{"formula": "N on O's site near the interface of amorphous SiO2 on β-Ga2O3(-201)", "case": "3.1 Å into the β-Ga2O3 from interface 1", "xc": "HISS", "remark": "one site in one model; the same calculation in HSE06 missed its lab check", "thermodynamic transition level ε(+1/0) relative to the β-Ga2O3 VBM [eV]": 1.83, "thermodynamic transition level ε(0/-1) relative to the β-Ga2O3 VBM [eV]": 2.33}